Computed values

Calculations on Ta₂NbWO₈ [P1̄, no. 2] with DFT (r2SCAN) yield a density of states within about 0.4 eV of the Fermi level of 0.398 states/eV per atom.
Calculations on Ga₃B₃N₄P₂ [P3m1, no. 156] (P = 1.5 GPa) with DFT (LDA) yield a density of states within about 0.4 eV of the Fermi level of 0.246 states/eV per atom.
With DFT (r2SCAN), we obtain for hexagonal Mg₂Ni (under biaxial strain of -0.5% in the (112̄0) plane) a density of states within about 0.4 eV of the Fermi level of 0.463 states/eV per atom.
Calculations on HfCo₆Ge₆ [P6/mmm, no. 191] with DFT-PBE yield a density of states within about 0.4 eV of the Fermi level of 0.676 states/eV per atom.
Calculations on ordered PdTe₀.₅Se₁.₅ [P2₁, no. 4] (ε_biax = -2.25% in the (010) plane, all other strains zero) with DFT-PBE yield a density of states within about 0.4 eV of the Fermi level of 0.544 states/eV per atom.
Calculations on InB₇P₈ [Pmm2, no. 25] with TPSS yield a density of states within about 0.4 eV of the Fermi level of 0.082 states/eV per atom.
Calculations on HfZr₅N₆ [C2/m, no. 12] with DFT (r2SCAN) yield a density of states within about 0.4 eV of the Fermi level of 0.319 states/eV per atom.
With DFT-PBE, we obtain for Fe₃CoPt₃Ni₅ [Pmm2, no. 25] (under biaxial strain of -1.5% in the (001) plane) a density of states within about 0.4 eV of the Fermi level of 0.878 states/eV per atom, a spin polarisation near the Fermi level of -52.32 %, a largest spin moment on one atom of 2.983 μB, an energy relative to the unstrained cell of 5.126 meV/atom and a mean in-plane stress, positive in tension of -4.353 GPa.